DFT results

Within r2SCAN, a zinc dopant on an aluminum site in Al2CuAgSe4 in No. 121 (10% Zn doping) is found to have a lattice parameter a of 5.602 Å, a length of lattice vector c of 11.75 Å, a mean distance between the dopant and its 4 nearest neighbours of 2.466 Å and a volumetric strain based on volume per atom of 0.075 %.